InGaZnO4 in the amorphous state, In atom (neighbours O at 2.00, 2.06, 2.17, 2.18 and 2.24 Å; nearest metal Zn at 3.09 Å; 4.73 Å from the defect) at an O vacancy holding two H (charge +1; as H2; the missing O was bonded to 2 In and 1 Ga; nearest metals In at 2.1 Å, Ga at 2.3 Å, In at 3.0 Å, Ga at 3.7 Å and Ga at 3.8 Å) | DFT-r2SCAN (remark: not checked against measurements; a learned potential made the glass; it may ionize in a larger cell; this method's Ga and In couplings were 30 to 70% too small in two measured radicals; the isotropic part lacks core polarization; this form is never the stable one in HSE06) | isotropic hyperfine parameter a for In-115: 174 MHz | ¹¹⁵In A-tensor principal value (smallest by absolute value): 173 MHz | intermediate-magnitude principal value of the ¹¹⁵In hyperfine tensor: 174 MHz | largest-magnitude principal value of the ¹¹⁵In hyperfine tensor: 176 MHz
amorphous phase of In-Ga-Zn-O with 5:1:6 cation stoichiometry, In atom (neighbours O at 2.15, 2.15, 2.17, 2.20, 2.20 and 2.31 Å; nearest metal In at 3.13 Å; 5.35 Å from the defect) at an O vacancy (charge +1; the missing O was bonded to 1 In and 2 Zn; nearest metals Zn at 1.9 Å, Zn at 1.9 Å, In at 2.3 Å, Zn at 2.8 Å and Zn at 3.1 Å) | HSE06 on r²SCAN geometries (remark: not checked against measurements; a learned potential made the glass; it may ionize in a larger cell; this method's Ga and In couplings were 30 to 70% too small in two measured radicals; the isotropic part lacks core polarization; this form is never the stable one in HSE06) | isotropic hyperfine parameter a for In-115: 100 MHz | ¹¹⁵In A-tensor principal value (smallest by absolute value): 97.0 MHz | intermediate-magnitude principal value of the ¹¹⁵In hyperfine tensor: 98.0 MHz | largest-magnitude principal value of the ¹¹⁵In hyperfine tensor: 104 MHz
amorphous In-Zn oxide (In:Zn = 5:1), In atom (neighbours O at 2.06, 2.10, 2.12, 2.27 and 2.42 Å; nearest metal In at 3.24 Å; 2.0 Å from the defect) at an O vacancy (charge +1; the missing O was bonded to 3 In; nearest metals In at 1.9 Å, In at 2.0 Å, In at 2.1 Å, In at 3.5 Å and In at 3.8 Å) | LAK on r²SCAN geometries (remark: not checked against measurements; a learned potential made the glass; it may ionize in a larger cell; the isotropic part lacks core polarization; this form is never the stable one in HSE06) | isotropic hyperfine parameter a for In-115: 901 MHz | ¹¹⁵In A-tensor principal value (smallest by absolute value): 865 MHz | intermediate-magnitude principal value of the ¹¹⁵In hyperfine tensor: 868 MHz | largest-magnitude principal value of the ¹¹⁵In hyperfine tensor: 970 MHz
amorphous phase of In-Ga-Zn-O with 2:1:1 cation stoichiometry, In atom (neighbours O at 2.01, 2.07, 2.12, 2.25 and 2.29 Å; nearest metal Zn at 3.10 Å; 1.98 Å from the defect) at an O vacancy (charge +1; the missing O was bonded to 3 In and 1 Ga; nearest metals In at 1.9 Å, In at 2.0 Å, Ga at 2.4 Å, In at 2.8 Å and Zn at 3.3 Å) | HSE06 on r²SCAN geometries (remark: not checked against measurements; a learned potential made the glass; it may ionize in a larger cell; this method's Ga and In couplings were 30 to 70% too small in two measured radicals; the isotropic part lacks core polarization; this form is never the stable one in HSE06) | isotropic hyperfine parameter a for In-115: 285 MHz | ¹¹⁵In A-tensor principal value (smallest by absolute value): 264 MHz | intermediate-magnitude principal value of the ¹¹⁵In hyperfine tensor: 267 MHz | largest-magnitude principal value of the ¹¹⁵In hyperfine tensor: 324 MHz
amorphous indium-gallium oxide (2:1 In:Ga), In atom (neighbours O at 2.09, 2.10, 2.12, 2.16 and 2.24 Å; nearest metal In at 3.16 Å; 5.02 Å from the defect) at an O vacancy holding one H (charge 0; as H on metal; the missing O was bonded to 2 In and 1 Ga; nearest metals In at 1.9 Å, In at 2.0 Å, Ga at 2.7 Å, In at 3.4 Å and In at 3.6 Å) | LAK on r²SCAN geometries (remark: not checked against measurements; a learned potential made the glass; it may ionize in a larger cell; the isotropic part lacks core polarization; this form is never the stable one in HSE06) | isotropic hyperfine parameter a for In-115: 109 MHz | ¹¹⁵In A-tensor principal value (smallest by absolute value): 105 MHz | intermediate-magnitude principal value of the ¹¹⁵In hyperfine tensor: 106 MHz | largest-magnitude principal value of the ¹¹⁵In hyperfine tensor: 116 MHz
amorphous indium-zinc oxide (1:2 In:Zn), In atom (neighbours O at 2.12, 2.14, 2.18, 2.23, 2.31 and 2.32 Å; nearest metal Zn at 3.00 Å; 4.84 Å from the defect) at an O vacancy (charge +1; the missing O was bonded to 2 In and 2 Zn; nearest metals In at 2.0 Å, Zn at 2.3 Å, Zn at 2.5 Å, In at 2.7 Å and Zn at 3.2 Å) | DFT-r2SCAN (remark: not checked against measurements; a learned potential made the glass; it may ionize in a larger cell; this method's Ga and In couplings were 30 to 70% too small in two measured radicals; the isotropic part lacks core polarization; this form is never the stable one in HSE06) | isotropic hyperfine parameter a for In-115: 75.0 MHz | ¹¹⁵In A-tensor principal value (smallest by absolute value): 73.9 MHz | intermediate-magnitude principal value of the ¹¹⁵In hyperfine tensor: 74.2 MHz | largest-magnitude principal value of the ¹¹⁵In hyperfine tensor: 77.1 MHz
amorphous indium-gallium oxide (1:1 In:Ga), In atom (neighbours O at 2.11, 2.12, 2.14, 2.15 and 2.28 Å; nearest metal Ga at 3.15 Å; 4.41 Å from the defect) at an O vacancy (charge +1; the missing O was bonded to 1 In and 2 Ga; nearest metals Ga at 1.9 Å, Ga at 2.0 Å, In at 2.5 Å, In at 2.9 Å and Ga at 3.2 Å) | LAK on r²SCAN geometries (remark: not checked against measurements; a learned potential made the glass; it may ionize in a larger cell; the isotropic part lacks core polarization; this form is never the stable one in HSE06) | isotropic hyperfine parameter a for In-115: 123 MHz | ¹¹⁵In A-tensor principal value (smallest by absolute value): 119 MHz | intermediate-magnitude principal value of the ¹¹⁵In hyperfine tensor: 120 MHz | largest-magnitude principal value of the ¹¹⁵In hyperfine tensor: 129 MHz
amorphous indium-zinc oxide (1:1 In:Zn), In atom (neighbours O at 2.12, 2.15, 2.19, 2.26 and 2.32 Å; nearest metal Zn at 3.04 Å; 2.18 Å from the defect) with the most spin in its sphere at an O vacancy (charge +1; the missing O was bonded to 2 In and 3 Zn; nearest metals Zn at 1.9 Å, In at 2.2 Å, Zn at 2.4 Å, Zn at 2.6 Å and In at 2.6 Å) | HSE06 on r²SCAN geometries (remark: not checked against measurements; a learned potential made the glass; it may ionize in a larger cell; this method's Ga and In couplings were 30 to 70% too small in two measured radicals; the isotropic part lacks core polarization; this form is never the stable one in HSE06) | isotropic hyperfine parameter a for In-115: 1919 MHz | ¹¹⁵In A-tensor principal value (smallest by absolute value): 1856 MHz | intermediate-magnitude principal value of the ¹¹⁵In hyperfine tensor: 1858 MHz | largest-magnitude principal value of the ¹¹⁵In hyperfine tensor: 2043 MHz